Calculated properties

Crystal; Space group; System; Functional; Remark; Result
Sc2Ti2Ir3; C2/m; -; DFT (r2SCAN); -; "lattice parameter b 4.375 Å; c 7.828 Å; theoretical density 10.31 g/cm3; average nearest-neighbor distance 2.675 Å; mean separation ⟨d⟩ between titanium and its 7 closest neighbors 2.666 Å"
Au2Ag2Ga; C2/c; -; DFT (PBEsol); -; "lattice parameter b 5.105 Å; theoretical density 13.60 g/cm3; average nearest-neighbor distance 2.752 Å; mean separation ⟨d⟩ between gallium and its 12 closest neighbors 2.865 Å"
RbH2SeI; Pmma; chlorine-on-iodine substitution (Cl(I)), 25% Cl substitution; DFT (r2SCAN); -; lattice parameter b 5.077 Å
ZnMo2O7; P21; tungsten-on-molybdenum substitution (W(Mo)) (site 1 of 2), 25% W substitution; DFT (PBEsol); doubtful; lattice parameter b 8.532 Å